First-principles data

PrTh5H3Se10 (space group P21/m) was studied in r2SCAN meta-GGA, where its ρ equals 7.87 g/cm3 and its formation energy with respect to competing phases equals -17 meV atom⁻¹.
Within r2SCAN meta-GGA, Ba₄H₁₇Y₃ (space group R3̄) is found to have a net magnetization of 0.00 Bohr magnetons per atom.
Within r2SCAN meta-GGA, BaCsGe₄Sr₂ (space group Cmm2) (remark: the magnetic order is undecided) is found to have a net magnetization of 0.03 Bohr magnetons per atom.
Be3SeS2 (space group Pmn21) was studied in HSE06 hybrid DFT, where its calculated minimum vertical gap between the valence and conduction bands equals 3.11 eV, its calculated SOC-corrected band gap equals 3.06 eV, its ρ equals 3.10 g/cm3 and its formation energy with respect to competing phases equals 14 meV atom⁻¹.
Within r2SCAN meta-GGA, La6WN8 (space group Fm-3m) is found to have a bulk modulus B of 136 GPa.
Within the study of a defect (r2SCAN, against HSE06's band edges), Ni_Cu in BeCuNaS₄Sn (space group I4̄) is found to have a defect formation energy at mid-gap under the most favorable growth conditions of 0.56 eV.
Within r2SCAN meta-GGA, B₂Fe₃Pt (space group P1̄) is found to have a maximum local magnetic moment of 3.06 Bohr magnetons, a magnetic polarization J of 1.41 T, a magnitude of the spin polarization at the Fermi level of 24 % and a magnetic energy difference ΔE = E_other − E_FM (lowest-energy other order) of 33 meV per magnetic atom.
AgHgITe (space group P2₁2₁2₁) was studied in r2SCAN+rVV10, where its shear modulus μ equals 7 GPa and its elastic modulus (E) equals 19 GPa.
Bi₃Ca₂F₂₀K₃Sr₂ (space group I4₁/amd) was studied in r2SCAN meta-GGA, where its cell volume per atom equals 15.6 Å^3/atom.
Within r2SCAN meta-GGA, Co₅GaMn₄ (space group P4/mmm) is found to have a net magnetization of 0.00 Bohr magnetons per atom.
Within r2SCAN+U+rVV10, copper(I) perrhenate(331) surface (space group Fd3̄m) is found to have a specific surface energy of 0.34 J/m^2.
Interstitial H in Be3WN4 (space group P-43m) was studied in the study of a defect in HSE06 (with r2SCAN+rVV10's lattice and size correction), where its H_i donor depth below the CBM, calculated with the HSE06 hybrid functional equals 0.92 eV, its HSE06 defect acceptor level above the VBM equals 3.57 eV, its HSE06 depth of the defect's deepest level from the nearer band edge equals 0.92 eV and its HSE06 formation energy of H_i⁺ at the VBM (H₂ gas reference) equals -1.00 eV.
Within DFT (PBEsol), CsMg2Au4 (space group P4/mmm) is found to have a cell volume per atom of 23.9 Å^3/atom.
CoN₂W (space group P6₃/mmc) was studied in HSE06 hybrid DFT, where its calculated band-gap energy equals 0.62 eV.
Within r2SCAN meta-GGA, Hf5W2C6O2 (space group R-3m) is found to have a calculated band-gap energy of 0.00 eV.
Within r2SCAN meta-GGA, HgLaPt₄ (space group F4̄3m) is found to have a calculated band-gap energy of 0.00 eV.
Within r2SCAN meta-GGA, Co₂P₂Sc (space group I4/mmm) is found to have a shear modulus μ of 105 GPa and an elastic modulus (E) of 264 GPa.
Within r2SCAN meta-GGA, C₂LaN₉Zr₄ (space group R3m) is found to have a bulk modulus B of 159 GPa.
Within r2SCAN meta-GGA, La₂N₄W (space group Aea2) is found to have a cell volume per atom of 14.6 Å^3/atom.
BeMg₂Te₄Zn (space group Pmn2₁) (carriers: holes) was studied in HSE06 with spin-orbit coupling where it matters, at 300 K, where its hole density-of-states effective mass (HSE06) equals 0.59 m_0.
Within r2SCAN meta-GGA, Pt3Au (space group P4/mmm) (remark: the magnetic order is undecided) is found to have a maximum local magnetic moment of 0.35 Bohr magnetons, a magnetic polarization J of 0.15 T, a magnitude of the spin polarization at the Fermi level of 19 % and a magnetic energy difference ΔE = E_other − E_FM (lowest-energy other order) of 0.0 meV per magnetic atom.
AlNb₆Tc₇ (space group R3̄) was studied in r2SCAN meta-GGA, where its average vacancy-set energy equals 2.65 eV.
Within r2SCAN0, calcite-type GaBO3 (space group R-3c) is found to have a net magnetization of 0.00 Bohr magnetons per atom.
rocksalt lead monotelluride(100) surface was studied in r2SCAN meta-GGA, where its specific surface energy equals 0.23 J/m^2.
Interstitial H in CdZnTe2 (space group Pna21) was studied in r2SCAN, against HSE06's band edges, where its donor depth below E_c equals 0.81 eV, its deepest defect level measured from the nearest band edge equals 0.81 eV, its defect acceptor level above the valence band edge equals 1.04 eV and its formation energy of interstitial H⁺ with the Fermi level at the valence band maximum equals 1.11 eV.
NbRe₅Ta₄ (space group Pm) was studied in r2SCAN meta-GGA, where its cell volume per atom equals 16.5 Å^3/atom.
Experimentally, Si2Te3 (P-31c) has a formation enthalpy of -18.6 kcal/mol, or -0.161 eV/atom (298 K). Within HSE06 hybrid DFT, silicon sesquitelluride (space group P3̄) is found to have a ΔH_f of -0.15 eV atom⁻¹.
Cu₃O₁₉Pa₇ (space group P6₃/m) was studied in r2SCAN meta-GGA, where its bulk modulus B equals 143 GPa.
Experimentally, NbS4Tl3 (I-43m) has an optical gap of 2.5 eV (optical transmittance edge). NbS₄Tl₃ (space group Pnma) was studied in DD-r2SCANH with spin-orbit coupling, where its calculated band-gap energy equals 3.14 eV.
Within r2SCAN meta-GGA, Co₂Pt₉ (space group C2/m) is found to have a ΔH_f of -0.09 eV atom⁻¹.
The (111) surface of fluorite-type CoSi2 (space group Fm-3m) was studied in r2SCAN meta-GGA (remark: on (111), O next to Si, H to Co and Si), where its final-state energy for H₂O dissociation onto adjacent sites (r2SCAN) equals -1.36 eV.
Be2GeSiAs4 (space group P21) was studied in r2SCAN+rVV10, where its shear modulus μ equals 61 GPa and its elastic modulus (E) equals 146 GPa.